{"formula": "Ga12P10Se2S", "sg": "Imm2", "xc": "DFT (r2SCAN)", "net magnetization [Bohr magnetons per atom]": 0.00}
{"formula": "BaSr3N2Cl2", "sg": "R3m, rhombohedral", "xc": "r2SCAN+rVV10", "V/N [Å³ per atom]": 23.7}
{"formula": "SrTm2UO7", "sg": "Cmcm, orthorhombic", "xc": "DFT (r2SCAN)", "E_form [eV per atom]": -3.64}
{"formula": "BaCr2O7", "sg": "C2/c, monoclinic", "xc": "DFT (r2SCAN)", "density ρ [g/cm3]": 3.66, "energy relative to competing phases [meV per atom]": -3, "cohesive energy (E_coh) [eV per atom]": 5.11}